Task: estimate the ωB97X-D3(BJ) result for gaseous NiCl2(NH3)⁺ (doublet, cation of: amminedichloronickel) (remark: a ground state's spin is unsure).
Answer: zero-point vibrational energy 1.129 eV, harmonic wavenumber of the lowest-frequency vibration 49 cm⁻¹ and highest harmonic frequency ω_max 3552 cm⁻¹

Task: estimate the LC-ωPBE-D3(BJ)/SMD//B3LYP-D4 result for Si-O bond breaking by H3PO4(aq) in SiO2 modeled as a Si(OSiH3)2Cl-OSiH3 cluster (with 3 extra explicit water molecules and 1 M etchant, via an associative route) (remark: this method missed its lab check; the change with temperature is unreliable).
Answer: log10 k (Eyring, per bond, k in s⁻¹, 80 °C, 1 M etchant) 0.1 and log10 k (Eyring, per bond, k in s⁻¹, 160 °C, 1 M etchant) 0.2